DFT results

DFT (r2SCAN) gives HfMoN in P4/nmm a PDOS(EF) of hafnium 5d orbitals per eV per atom of Hf of 0.34, a PDOS(EF) of molybdenum 4d orbitals per eV per atom of Mo of 0.54 and a PDOS(EF) of nitrogen 2p orbitals per eV per atom of N of 0.089.

DFT (r2SCAN) gives the Sr-Pd-Sn compound Sr3Pd2Sn4 in C2/m, #12 a PDOS(EF) of strontium 4d orbitals per eV per atom of Sr of 0.21, a PDOS(EF) of palladium 4d orbitals per eV per atom of Pd of 0.091, a PDOS(EF) of tin 5s orbitals per eV per atom of Sn of 0.029 and a PDOS(EF) of tin 5p orbitals per eV per atom of Sn of 0.24.

DFT (r2SCAN) gives VMo4 in C2/m a PDOS(EF) of vanadium 3d orbitals per eV per atom of V of 0.60 and a PDOS(EF) of molybdenum 4d orbitals per eV per atom of Mo of 0.37.

r2SCAN+rVV10 gives Ba5AlI5 in C2/m a PDOS(EF) of barium 5d orbitals per eV per atom of Ba of 0.33, a PDOS(EF) of aluminum 3p orbitals per eV per atom of Al of 0.97 and a PDOS(EF) of iodine 5p orbitals per eV per atom of I of 0.016.

DFT (r2SCAN) gives the Fe-Rh-Pt compound FeRh2Pt in I-4m2, #119 a PDOS(EF) of iron 3d orbitals per eV per atom of Fe of 0.39, a PDOS(EF) of rhodium 4d orbitals per eV per atom of Rh of 1.24 and a PDOS(EF) of platinum 5d orbitals per eV per atom of Pt of 0.63.

DFT (r2SCAN) gives η-carbide-type Ti3Zn3O a PDOS(EF) of titanium 3d orbitals per eV per atom of Ti of 1.20, a PDOS(EF) of zinc 3d orbitals per eV per atom of Zn of 0.020 and a PDOS(EF) of oxygen 2p orbitals per eV per atom of O of 0.052.

DFT (r2SCAN) predicts that the zirconium niobium mercury carbide ZrNbHgC in P-3m1, #164 has a PDOS(EF) of zirconium 4d orbitals per eV per atom of Zr of 0.66, a PDOS(EF) of niobium 4d orbitals per eV per atom of Nb of 0.40, a PDOS(EF) of mercury 5d orbitals per eV per atom of Hg of 0.028 and a PDOS(EF) of carbon 2p orbitals per eV per atom of C of 0.082.

DFT (r2SCAN) predicts that Mn2CrSe3S in Cm, #8 has a PDOS(EF) of manganese 3d orbitals per eV per atom of Mn of 0.28, a PDOS(EF) of chromium 3d orbitals per eV per atom of Cr of 0.088, a PDOS(EF) of selenium 4p orbitals per eV per atom of Se of 0.27 and a PDOS(EF) of sulfur 3p orbitals per eV per atom of S of 0.21.

DFT (r2SCAN) predicts that the La-Ru-Rh-Pd compound La8RuRh2Pd in P2/m, #10 has a PDOS(EF) of lanthanum 5d orbitals per eV per atom of La of 1.00, a PDOS(EF) of lanthanum 4f orbitals per eV per atom of La of 0.097, a PDOS(EF) of ruthenium 4d orbitals per eV per atom of Ru of 0.18, a PDOS(EF) of rhodium 4d orbitals per eV per atom of Rh of 0.14 and a PDOS(EF) of palladium 4d orbitals per eV per atom of Pd of 0.085.

DFT (r2SCAN) gives Ag5TeO4 in C2/m, #12 a PDOS(EF) of silver 4d orbitals per eV per atom of Ag of 0.026, a PDOS(EF) of tellurium 5s orbitals per eV per atom of Te of 0.035, a PDOS(EF) of tellurium 5p orbitals per eV per atom of Te of 0.005 and a PDOS(EF) of oxygen 2p orbitals per eV per atom of O of 0.031.

DFT (r2SCAN) predicts that the calcium zinc aluminum silicide Ca2Zn4AlSi3 in P-4m2, #115 has a PDOS(EF) of calcium 3d orbitals per eV per atom of Ca of 0.19, a PDOS(EF) of zinc 3d orbitals per eV per atom of Zn of 0.012, a PDOS(EF) of aluminum 3p orbitals per eV per atom of Al of 0.24 and a PDOS(EF) of silicon 3p orbitals per eV per atom of Si of 0.25.

DFT (r2SCAN) predicts that the Ti-Co-Ir compound Ti4Co3Ir in R-3m, #166 has a PDOS(EF) of titanium 3d orbitals per eV per atom of Ti of 0.93, a PDOS(EF) of cobalt 3d orbitals per eV per atom of Co of 0.25 and a PDOS(EF) of iridium 5d orbitals per eV per atom of Ir of 0.14.

DFT (r2SCAN) gives the Ti-Pt-Sn compound Ti6PtSn in Pm-3, #200 a PDOS(EF) of titanium 3d orbitals per eV per atom of Ti of 1.16, a PDOS(EF) of platinum 5d orbitals per eV per atom of Pt of 0.16, a PDOS(EF) of tin 5s orbitals per eV per atom of Sn of 0.010 and a PDOS(EF) of tin 5p orbitals per eV per atom of Sn of 0.17.

DFT (r2SCAN) predicts that the praseodymium indium oxide Pr3InO in Pm-3m, #221 has a PDOS(EF) of praseodymium 5d orbitals per eV per atom of Pr of 0.70, a PDOS(EF) of indium 5s orbitals per eV per atom of In of 0.001, a PDOS(EF) of indium 5p orbitals per eV per atom of In of 0.040 and a PDOS(EF) of oxygen 2p orbitals per eV per atom of O of 0.044.

DFT (r2SCAN) gives the Ba-Ag-Zn compound Ba3Ag2Zn3 in Cmcm, #63 a PDOS(EF) of barium 5d orbitals per eV per atom of Ba of 1.15, a PDOS(EF) of silver 4d orbitals per eV per atom of Ag of 0.033 and a PDOS(EF) of zinc 3d orbitals per eV per atom of Zn of 0.004.

DFT (r2SCAN) predicts that LaRuGa4 in Cmcm has a PDOS(EF) of lanthanum 5d orbitals per eV per atom of La of 0.48, a PDOS(EF) of lanthanum 4f orbitals per eV per atom of La of 0.078, a PDOS(EF) of ruthenium 4d orbitals per eV per atom of Ru of 0.79, a PDOS(EF) of gallium 4s orbitals per eV per atom of Ga of 0.035 and a PDOS(EF) of gallium 4p orbitals per eV per atom of Ga of 0.26.

DFT (r2SCAN) predicts that the scandium zirconium aluminum nitride Sc2Zr4Al3N3 in C2/c, #15 has a PDOS(EF) of scandium 3d orbitals per eV per atom of Sc of 0.38, a PDOS(EF) of zirconium 4d orbitals per eV per atom of Zr of 0.44, a PDOS(EF) of aluminum 3p orbitals per eV per atom of Al of 0.16 and a PDOS(EF) of nitrogen 2p orbitals per eV per atom of N of 0.031.

r2SCAN+rVV10 predicts that the lead tin selenide Pb3SnSe4 in P4/mmm, #123 has a PDOS(EF) of lead 6s orbitals per eV per atom of Pb of 0.00, a PDOS(EF) of lead 6p orbitals per eV per atom of Pb of 0.004, a PDOS(EF) of tin 5s orbitals per eV per atom of Sn of 0.002, a PDOS(EF) of tin 5p orbitals per eV per atom of Sn of 0.004 and a PDOS(EF) of selenium 4p orbitals per eV per atom of Se of 0.001.

DFT (r2SCAN) predicts that the Y-Mg-Co compound Y12MgCo5 in Immm, #71 has a PDOS(EF) of yttrium 4d orbitals per eV per atom of Y of 0.74 and a PDOS(EF) of cobalt 3d orbitals per eV per atom of Co of 0.43.

DFT (r2SCAN) gives Gd2YCuAl3Si2 in Amm2 a PDOS(EF) of gadolinium 5d orbitals per eV per atom of Gd of 0.59, a PDOS(EF) of gadolinium 4f orbitals per eV per atom of Gd of 0.037, a PDOS(EF) of yttrium 4d orbitals per eV per atom of Y of 0.58, a PDOS(EF) of copper 3d orbitals per eV per atom of Cu of 0.16, a PDOS(EF) of aluminum 3p orbitals per eV per atom of Al of 0.23 and a PDOS(EF) of silicon 3p orbitals per eV per atom of Si of 0.28.

DFT (r2SCAN) gives Mo2Pd3Pt4 in C2/m a PDOS(EF) of molybdenum 4d orbitals per eV per atom of Mo of 1.12, a PDOS(EF) of palladium 4d orbitals per eV per atom of Pd of 0.31 and a PDOS(EF) of platinum 5d orbitals per eV per atom of Pt of 0.35.

DFT (r2SCAN) predicts that Sc2Ru2Ga in P4/mbm has a PDOS(EF) of scandium 3d orbitals per eV per atom of Sc of 0.33, a PDOS(EF) of ruthenium 4d orbitals per eV per atom of Ru of 0.31, a PDOS(EF) of gallium 4s orbitals per eV per atom of Ga of 0.013 and a PDOS(EF) of gallium 4p orbitals per eV per atom of Ga of 0.25.

DFT (r2SCAN) gives the Ba-Sr-Ni compound BaSrNi2 in Amm2, #38 a PDOS(EF) of barium 5d orbitals per eV per atom of Ba of 0.38, a PDOS(EF) of strontium 4d orbitals per eV per atom of Sr of 0.27 and a PDOS(EF) of nickel 3d orbitals per eV per atom of Ni of 0.50.

DFT (r2SCAN) predicts that the Mg-Ga compound Mg13Ga2 in P-1, #2 has a PDOS(EF) of gallium 4s orbitals per eV per atom of Ga of 0.059 and a PDOS(EF) of gallium 4p orbitals per eV per atom of Ga of 0.51.